Simulation summary

The reaction O-H* + GaCl3 → O-GaCl2* + HCl at a full inhibitor layer of aniline (bound by aniline + OH* → C6H6N* + H2O; 4.2 per nm²), less one molecule per cell, on a-HfO2 (6.7 OH/nm²) (A = 1.19 nm², P = 10 Pa) was studied in transition-state theory on optB88-vdW//r2SCAN+rVV10 (remark: not checked against measurements; one patch of a glass that a learned potential made; with estimated vibrations), where its log10 of the net turnover frequency in s⁻¹ at 150 °C, neglecting competing reactions equals 4.2, its log10 of the net turnover frequency in s⁻¹ at 250 °C, neglecting competing reactions equals 4.0 and its log10 of the net turnover frequency in s⁻¹ at 350 °C, neglecting competing reactions equals 3.6.
Within transition-state theory on optB88-vdW//r2SCAN+rVV10, the reaction MoF6 → MoF6* (between the inhibitors) at a full inhibitor layer of ethanol (bound by EtOH → C2H5O* + ½ H2; 6.7 per nm²) on bare W(110) (1.48 nm² cell, gas at 10 Pa) (remark: not checked against measurements; from a constrained structure, not a true saddle; the adsorbed precursor is ionized, so this holds only at about one per cell; the product can fall back, so it assumes a further step that takes 1 s; the top may be a constrained point on the way into the layer; with estimated vibrations) is found to have a log10 of the net turnover frequency in s⁻¹ at 250 °C, neglecting competing reactions of -1.7, a log10 of the net turnover frequency in s⁻¹ at 400 °C, neglecting competing reactions of -1.6 and a log10 of the net turnover frequency in s⁻¹ at 550 °C, neglecting competing reactions of -2.6.